Relaxed structures from a DFT study of interstitial O near the interface of Al2SiO5 on GaN(0001)

They can include metastable forms and reference structures, such as a clean host or a free molecule. Learned potentials proposed many of the starting structures, and made any amorphous part.

A periodic cell (Al60Ga150H8N150O153Si30, charge -2), relaxed in HSE06:
551
Lattice="11.037 11.47 0 -11.92 11.47 0 0.5053 -0.5656 23.5528" pbc="T T T"
N -0.309 4.764 0.025
N -6.541 6.298 0.015
N -1.195 7.83 0.039
N -8.338 12.395 0.041
N 3.141 12.385 0.041
N 0.46 1.687 0.072
N -3.421 5.557 0.101
N -4.275 8.619 0.105
N 7.23 8.575 0.058
N -10.502 10.149 0.061
N 0.997 10.114 0.057
N -2.098 10.859 0.087
N 9.373 10.866 0.098
N 0.028 13.126 0.082
N 2.249 15.43 0.112
N -3.832 17.006 0.09
N -1.64 19.314 0.086
N 2.688 3.939 0.156
Ga -3.45 12.178 0.488
Ga 8.008 12.188 0.505
Ga -6.543 12.983 0.495
Ga 4.941 12.953 0.463
Ga -4.347 15.19 0.544
Ga -1.617 6.041 0.643
Ga -4.802 6.827 0.644
Ga 0.622 8.28 0.632
Ga -5.655 9.845 0.595
Ga 5.855 9.837 0.562
Ga 2.778 10.546 0.614
Ga -8.682 10.568 0.619
Ga 7.123 15.207 0.551
Ga -7.43 16.002 0.604
Ga 4.055 15.99 0.598
Ga -2.042 17.466 0.628
Ga -5.215 18.269 0.646
Ga 3.169 19.014 0.562
Ga -0.809 3.021 0.672
Ga 3.71 7.535 0.687
Ga -2.523 9.058 0.717
Ga -0.308 11.344 0.702
Ga -11.828 11.402 0.723
Ga 1.798 13.649 0.7
Ga -9.681 13.652 0.714
Ga -1.229 14.454 0.651
Ga 0.976 16.763 0.651
Ga 0.136 19.81 0.679
Ga -2.996 20.548 0.733
Ga 1.405 5.212 0.808
N 1.944 6.975 0.836
N -3.889 3.74 2.527
N 5.872 9.897 2.53
N -3.454 12.154 2.479
N 8.025 12.156 2.489
N -6.527 12.918 2.481
N 4.955 12.914 2.467
N -4.32 15.201 2.518
N -0.813 2.96 2.617
N -1.668 6.037 2.607
N -4.772 6.809 2.603
N -2.555 9.097 2.645
N -5.654 9.887 2.555
N -8.731 10.611 2.576
N 2.761 10.616 2.582
N -11.833 11.38 2.644
N -0.351 11.392 2.638
N -9.624 13.626 2.64
N 1.85 13.664 2.627
N -1.233 14.452 2.601
N -7.408 15.969 2.581
N 4.062 15.97 2.57
N 0.985 16.765 2.601
N -2.082 17.506 2.583
N -5.163 18.263 2.601
N 3.163 19.034 2.558
N 0.115 19.806 2.609
N -2.974 20.567 2.649
N 3.777 7.606 2.685
N 0.488 8.389 2.664
N 1.385 5.146 2.761
Ga 1.897 7.052 2.962
Ga -3.443 5.527 3.191
Ga -6.543 6.288 3.182
Ga 4.991 6.275 3.238
Ga -4.331 8.597 3.204
Ga 7.152 8.588 3.208
Ga -7.41 9.338 3.195
Ga 4.111 9.375 3.23
Ga -10.486 10.121 3.247
Ga -2.123 10.888 3.211
Ga 9.343 10.898 3.228
Ga -5.205 11.661 3.171
Ga 6.274 11.664 3.169
Ga -8.273 12.383 3.21
Ga 3.203 12.391 3.193
Ga 0.083 13.164 3.246
Ga -3.009 13.927 3.17
Ga 8.453 13.931 3.181
Ga -6.086 14.698 3.168
Ga 5.386 14.693 3.157
Ga 2.307 15.462 3.202
Ga -0.774 16.23 3.221
Ga -3.857 16.982 3.189
Ga 1.435 18.532 3.247
Ga -1.651 19.285 3.239
Ga 0.521 1.703 3.263
Ga 2.762 3.953 3.257
Ga -0.379 4.742 3.279
Ga -1.214 7.825 3.259
Ga 0.989 10.113 3.251
N -2.564 2.458 5.143
N -6.542 6.291 5.144
N 1.876 7.058 5.118
N -5.2 11.651 5.137
N 6.279 11.654 5.137
N -2.994 13.929 5.133
N -6.077 14.69 5.132
N 5.387 14.698 5.125
N 0.535 1.691 5.212
N 2.766 3.962 5.209
N -0.367 4.747 5.218
N -3.448 5.521 5.155
N 4.973 6.268 5.186
N -1.232 7.824 5.212
N -4.332 8.595 5.166
N 7.158 8.592 5.166
N -7.413 9.349 5.159
N 4.083 9.376 5.188
N -10.494 10.122 5.196
N 0.992 10.136 5.208
N -2.117 10.89 5.169
N 9.361 10.889 5.178
N -8.284 12.391 5.171
N 3.192 12.409 5.16
N 0.095 13.168 5.199
N 2.299 15.461 5.163
N -0.774 16.228 5.169
N -3.862 16.988 5.151
N 1.422 18.534 5.193
N -1.653 19.298 5.188
Ga 1.437 5.291 5.74
Ga 3.623 7.561 5.745
Ga 0.089 -0.09 5.834
Ga 2.31 2.197 5.827
Ga -0.801 2.968 5.804
Ga -3.888 3.734 5.766
Ga 4.522 4.497 5.796
Ga -1.678 6.038 5.79
Ga -4.778 6.801 5.767
Ga 6.721 6.799 5.783
Ga -7.84 7.567 5.804
Ga 0.575 8.321 5.77
Ga -2.559 9.101 5.793
Ga 8.922 9.099 5.795
Ga -5.653 9.867 5.79
Ga 5.836 9.87 5.803
Ga -8.726 10.616 5.827
Ga 2.753 10.627 5.825
Ga -0.349 11.378 5.823
Ga -3.435 12.156 5.789
Ga 8.035 12.159 5.796
Ga -6.524 12.921 5.782
Ga 4.949 12.924 5.776
Ga 1.868 13.678 5.805
Ga -1.232 14.444 5.784
Ga -4.317 15.201 5.766
Ga 4.068 15.977 5.769
Ga 0.99 16.74 5.797
Ga -2.098 17.504 5.779
Ga 0.111 19.813 5.831
N -3.884 3.73 7.724
N 4.51 4.503 7.746
N 1.433 5.27 7.719
N -1.662 6.036 7.733
N -4.783 6.799 7.722
N 6.717 6.801 7.733
N 3.649 7.564 7.718
N -5.66 9.87 7.749
N -3.426 12.159 7.744
N 8.05 12.157 7.748
N -6.535 12.929 7.732
N 4.939 12.932 7.728
N -1.225 14.449 7.738
N -4.316 15.202 7.722
N 4.059 15.983 7.726
N 0.994 16.748 7.746
N -2.086 17.51 7.724
N 0.084 -0.099 7.802
N 2.302 2.193 7.794
N -0.788 2.965 7.753
N -7.838 7.567 7.752
N 0.565 8.357 7.755
N -2.559 9.1 7.751
N 8.93 9.095 7.752
N 5.835 9.872 7.755
N -8.734 10.615 7.794
N 2.749 10.622 7.791
N -0.361 11.379 7.793
N 1.861 13.677 7.78
N 0.124 19.83 7.785
Ga -0.325 4.759 8.33
Ga -3.437 5.533 8.305
Ga 1.889 7.056 8.342
Ga -1.204 7.827 8.333
Ga -5.202 11.665 8.344
Ga 6.27 11.667 8.349
Ga -3.865 17.001 8.306
Ga 0.521 1.692 8.396
Ga -2.55 2.472 8.374
Ga 2.744 4.006 8.369
Ga -6.539 6.282 8.399
Ga 4.943 6.287 8.378
Ga -4.329 8.58 8.355
Ga 7.157 8.584 8.369
Ga -7.414 9.331 8.431
Ga 4.07 9.322 8.404
Ga 0.986 10.133 8.439
Ga -2.131 10.868 8.419
Ga 9.343 10.869 8.422
Ga -8.277 12.393 8.409
Ga 3.197 12.395 8.403
Ga 0.08 13.166 8.384
Ga -2.984 13.943 8.37
Ga -6.091 14.714 8.363
Ga 5.376 14.717 8.357
Ga 2.31 15.476 8.384
Ga -0.767 16.23 8.352
Ga 1.443 18.531 8.389
Ga -1.648 19.296 8.36
Ga -10.491 10.139 8.473
N -3.417 5.545 10.232
N -3.842 17.013 10.232
N -2.534 2.489 10.335
N 2.736 4.002 10.343
N -0.317 4.75 10.287
N 4.944 6.259 10.34
N 1.896 7.051 10.28
N -1.178 7.81 10.273
N -4.343 8.567 10.296
N 7.144 8.573 10.311
N -5.203 11.694 10.271
N 6.263 11.7 10.274
N -2.969 13.961 10.334
N -6.095 14.73 10.309
N 5.366 14.737 10.305
N -0.751 16.228 10.303
N 1.448 18.531 10.324
N -1.614 19.285 10.297
N 0.506 1.69 10.361
N -7.417 9.307 10.39
N 4.074 9.296 10.361
N -2.168 10.857 10.403
N 9.301 10.862 10.4
N -8.273 12.394 10.377
N 3.194 12.392 10.372
N 0.061 13.166 10.35
N 2.297 15.481 10.354
N 4.49 17.733 10.361
N -10.501 10.176 10.488
N 0.975 10.175 10.459
Ga -3.886 3.79 10.844
Ga -1.652 6.037 10.822
Ga -2.088 17.512 10.842
Ga 2.291 2.207 10.877
Ga 1.426 5.304 10.916
Ga -4.765 6.778 10.885
Ga 6.719 6.776 10.872
Ga 0.579 8.32 10.886
Ga -5.634 9.882 10.892
Ga 5.837 9.886 10.904
Ga -6.507 12.936 10.935
Ga 4.955 12.94 10.936
Ga 1.844 13.679 10.87
Ga -4.318 15.264 10.855
Ga 0.134 19.799 10.945
Ga -0.78 3.005 10.959
Ga 4.498 4.506 11.002
Ga -2.568 9.011 10.984
Ga 8.91 9.023 11.002
Ga -0.43 11.407 11.032
Ga 11.036 11.406 11.039
Ga -3.474 12.185 10.959
Ga 7.99 12.187 10.964
Ga -1.218 14.48 10.966
Ga 4.055 15.978 11.037
Ga 0.991 16.775 10.952
Ga -7.847 7.527 11.107
Ga 3.631 7.519 11.073
Ga -8.667 10.611 11.112
Ga 2.81 10.589 11.074
H -2.467 8.626 12.464
H -2.856 20.148 12.488
O -5.492 10.319 12.61
O 6.02 10.356 12.615
O 2.251 2.063 12.745
O -3.92 3.828 12.689
O -1.698 5.653 12.667
O -4.644 6.406 12.674
O 0.942 8.178 12.684
O 1.785 13.594 12.73
O -4.336 15.302 12.706
O -2.12 17.152 12.687
O -5.051 17.885 12.658
O 1.168 5.447 12.812
O 3.557 7.064 12.847
O 3.321 10.453 12.832
O -3.564 12.556 12.83
O 7.893 12.565 12.832
O -6.441 13.278 12.8
O 5.004 13.304 12.793
O 0.493 19.684 12.759
O -0.409 0.371 12.885
O -0.367 3.146 12.868
O 4.182 4.143 12.865
O -8.187 10.594 12.89
O -0.83 11.862 12.89
O -0.816 14.645 12.869
O 3.714 15.648 12.914
O 0.746 16.943 12.852
O 3.105 18.582 12.89
Al -0.346 4.826 13.448
Al -4.789 13.735 13.42
Al 6.659 13.741 13.418
Al 0.615 1.759 13.495
Al -3.292 5.429 13.477
Al 0.175 13.268 13.496
Al -0.775 16.317 13.476
Al -3.712 16.909 13.498
Al -8.034 13.712 13.574
Al 3.413 13.726 13.593
Al 2.155 6.62 13.742
Al 1.71 18.134 13.796
Al -2.404 11.655 13.88
Al 9.054 11.668 13.882
O -3.329 10.093 13.97
O 8.15 10.095 14
Si 0.555 8.807 14.114
Si -5.011 10.066 14.084
Si 6.466 10.081 14.099
Si 0.116 20.314 14.197
Al -5.106 7.04 14.285
Al 6.375 7.053 14.254
Si 2.875 10.799 14.321
Si 4.305 4.763 14.386
O -0.977 8.903 14.419
O -10.122 10.219 14.448
O 1.352 10.181 14.367
Si -8.606 10.853 14.404
Si 3.834 16.24 14.447
O -1.414 20.378 14.524
O -3.331 7.049 14.592
O -5.517 8.643 14.628
O 5.948 8.649 14.604
O 2.988 12.365 14.594
O -3.777 18.519 14.596
O -8.434 12.429 14.73
O 5.572 5.611 14.789
Al -2.626 8.645 14.825
O 5.113 17.079 14.838
O -2.784 4.49 14.866
Al 8.839 8.646 14.858
O -3.136 15.974 14.875
O 2.941 5.449 14.998
O 1.149 7.518 14.992
O -4.75 13.865 15.094
O 6.628 13.875 15.089
O -7.754 14.726 15.088
O 3.632 14.729 15.13
O 2.512 16.996 15.098
O 0.725 19.03 15.08
O 0.785 1.621 15.152
O -0.338 5.245 15.212
O -5.414 11.165 15.159
O 6.071 11.175 15.187
O 0.334 13.227 15.169
O -0.699 16.739 15.243
O -2.177 12.202 15.469
O 9.237 12.241 15.457
O -7.91 10.291 15.832
O 3.57 10.298 15.774
Si -1.755 4.746 16.004
Si -2.115 16.244 16.018
Al 0.099 6.725 16.353
O 8.54 9.225 16.418
O -2.858 9.289 16.375
Al -0.339 18.254 16.438
Al 0.618 12.305 16.535
Al 1.085 0.856 16.604
Al 5.17 11.141 16.647
Al -8.196 13.731 16.608
Si -5.202 13.88 16.585
Si 6.22 13.916 16.594
Al -6.263 11.047 16.652
O -1.415 3.343 16.788
O 0.783 10.586 16.773
O -6.546 12.923 16.811
O 4.842 13.005 16.838
Al 3.162 13.909 16.76
O -1.777 14.873 16.848
O 1.654 3.49 16.855
Al 2.743 4.919 16.862
O -1.798 6.083 16.949
O -10.693 10.598 16.888
O -2.179 17.609 16.935
Al -2.405 12.751 17.04
Al 9.024 12.834 17.013
O 1.355 14.988 16.96
Al 2.347 16.542 16.969
O 1.516 6.173 17.227
O -5.38 15.307 17.248
O 6.149 15.368 17.232
O -0.318 8.148 17.267
Al 2.647 10.649 17.298
O -9.2 12.439 17.308
O 2.242 12.46 17.264
O 3.98 6.437 17.438
Al -8.806 10.636 17.391
O 1.025 17.669 17.415
O -0.746 19.652 17.408
O 7.309 13.078 17.541
O -4.103 13.077 17.552
Al 0.17 3.246 17.659
O 3.93 3.727 17.688
O 6.775 6.703 17.719
O -4.766 6.769 17.748
Al -0.189 14.707 17.684
O 3.446 18.1 17.684
Si 0.425 9.397 17.845
Si -3.307 9.687 17.817
O -4.918 10.134 17.776
O 6.529 10.139 17.846
O 3.567 15.385 17.751
O -0.18 1.395 17.868
Si 8.143 9.701 17.855
O -0.605 12.849 17.858
O 2.061 9.016 18
Si -0.039 20.925 17.985
Al 2.566 7.31 18.148
Al -3.04 6.7 18.246
O -9.445 9.069 18.201
O -7.244 10.787 18.199
O 4.185 10.779 18.157
O -2.52 11.17 18.243
O 8.953 11.175 18.195
Al -3.444 18.196 18.228
Si 5.327 6.744 18.386
Si -6.161 6.908 18.523
Al 1.972 18.807 18.456
Al -6.478 15.432 18.594
Al 5.116 15.576 18.613
O -2.995 8.423 18.77
O 8.468 8.431 18.817
O 4.827 8.15 19.026
O -0.182 4.132 19.081
Al 5.298 9.832 19.109
O -0.155 10.185 19.085
Al -6.025 10.062 19.229
O -0.557 15.545 19.157
O -0.661 21.705 19.216
O -2.668 5.291 19.289
O -6.502 8.319 19.251
Al -1.115 11.572 19.267
Al 10.294 11.647 19.258
O -3.014 16.781 19.253
O -2.271 2.557 19.386
Al -4.361 13.208 19.424
Al 7.139 13.281 19.433
O 5.296 5.503 19.482
O -2.737 14.021 19.456
O 5.741 14.306 19.648
O 4.904 17.082 19.558
Si -1.686 4.103 19.672
O 2.191 6.765 19.679
O -5.749 14.237 19.663
Si -2.11 15.549 19.656
O -4.831 11.564 19.994
O 1.612 18.425 20.048
O 6.967 11.667 20.108
O -0.77 0.929 20.909
O 5.496 9.947 20.908
O -1.219 12.362 20.888
O -6.173 10.048 21.086
O -0.065 5.98 21.206
Si 2.446 6.52 21.2
O 3.029 9.294 21.156
O 1.429 2.678 21.348
O -1.334 3.763 21.286
O 6.349 7.491 21.299
O -10.191 11.134 21.339
O -4.24 13.503 21.346
O 0.992 13.997 21.343
O -1.753 15.282 21.286
O 1.879 16.179 21.331
O -2.512 18.698 21.325
O -2.218 7.309 21.37
O -5.211 7.545 21.404
O -0.067 8.819 21.383
O -8.584 9.072 21.373
O -3.495 9.846 21.354
O 8.131 9.764 21.393
Si 6.867 10.741 21.428
O 1.229 10.971 21.373
O 7.265 13.668 21.366
O 4.172 14.1 21.433
O -7.334 14.43 21.404
O 2.221 4.934 21.549
Al -5.882 5.92 21.546
Al 5.651 5.892 21.522
O 4.041 6.739 21.51
Si -4.758 10.805 21.497
Al -2.457 13.609 21.532
Si -5.668 14.493 21.506
Si 5.792 14.462 21.537
O -5.156 16.018 21.462
O 6.176 16.015 21.523
O -0.087 17.51 21.523
Si 1.906 17.817 21.511
O 3.544 18.175 21.531
O -0.226 20.129 21.477
Al -2.027 2.142 21.572
Al -6.916 8.462 21.58
Al 4.561 8.512 21.612
Al 0.045 15.671 21.611
Al 0.403 4.355 21.669
Al 7.937 8.063 21.711
Al 0.857 1.072 21.761
Si -0.669 7.345 21.794
Al -3.622 8.153 21.77
Si 1.502 9.364 21.789
Si -9.985 9.622 21.84
Al 0.423 12.386 21.773
Al 2.61 14.659 21.821
Al 3.001 3.382 21.874
Si -1.034 18.782 21.89
O 1.708 7.546 22.169
H -2.937 5.031 22.634
H -1.531 10.181 22.626
H 9.87 10.219 22.634
H -7.907 11.811 22.578
H 3.552 11.781 22.578
H -3.378 16.463 22.625
N 6.748 11.105 23.212
N -4.76 11.139 23.264
N -2.45 13.393 23.43
N -5.618 14.182 23.403
N 5.861 14.171 23.437
N 1.854 17.992 23.404
N -2.018 1.922 23.46
N 5.492 5.719 23.532
N -6.879 8.754 23.529
N 4.625 8.75 23.519
N -0.226 15.632 23.537
